PBEsol run on ZnLiKS2 (space group I-4m2), on the lattice of RbLiZnS2 finished: shear modulus (Hill average) = 13.95 GPa, Young's modulus (Hill average) = 35.56 GPa, elastic constant C11 = 76.00 GPa, elastic constant C12 = 5.03 GPa, elastic constant C13 = 8.85 GPa